{"compound": "the reaction Ni(CH2CHCH2)2(g) + 14/15 Si3H8(g) → NiSi2(s) + 4/5 SiH3CH2CHCH2(g) + 9/5 C2H4(g) + 29/15 H2(g)", "method": "ωB97M(2) with measured sublimation enthalpies and rev-vdW-DF2's formation energy of the solid", "remark": "the same calculation in ωB97M-V missed its lab check", "reaction enthalpy ΔH at T = 298 K [eV]": -1.33}
{"compound": "hydroxylated β-Ga2O3(010) surface with 5.8 terminal and 5.8 bridging OH groups per nm²", "system": "O atom (in C2H6GaO3; bonded to O and C) of the adsorbed product of the step O-GaMe2* + O3 → O-GaMe(OOOMe)* (earlier: GaMe3 binds at O-H and loses Me as CH4), adsorbed at a surface density of 0.73 × 10¹⁴ per cm²", "method": "PBEsol ΔSCF on r2SCAN+rVV10 geometries", "remark": "not checked against measurements; the product may have lower forms; less sure, as electrons probably drifted into a level that the hole pulls down", "O 1s binding energy minus that of O bonded to O in gaseous O3 [eV]": -2.96}
{"compound": "4H-SiC", "space_group": "P63mc", "system": "Ta on C's site, 4H polytype, quasi-cubic (k) C site, charge +3, Ta relaxed off the site, like an interstitial beside a vacancy, no free-carrier scattering, 1e20 defects/cm³, 300 K, relaxation-time approximation", "method": "PBEsol (partly with r2SCAN force constants) + T-matrix and Boltzmann transport", "remark": "the same calculation in r2SCAN missed its lab check on dopants that give free carriers; the defect's scattering is probably a little low; from a small supercell, whose images affect the defect strongly", "frequency up to which the spectral thermal conductivity integrates to 50% of κ_lat [THz]": 2.0, "MFP below which phonons contribute 50% of the lattice thermal conductivity [nm]": 1100}
{"compound": "bare hexagonal La2O3(0001)", "system": "ordered monolayer of the sulfonic acid C8H18O3S (R-SO3H → RSO3* + H*, R = octyl, H* on a surface anion), 4.99 molecules per nm², 2 per cell", "method": "r2SCAN+rVV10 on rev-vdW-DF2 geometries", "remark": "this kind of calculation missed its lab check; such changes were mostly too negative; includes a rearrangement of the surface", "ΔWF upon coating (vacuum-level offset, band bending not included) [eV]": -1.53}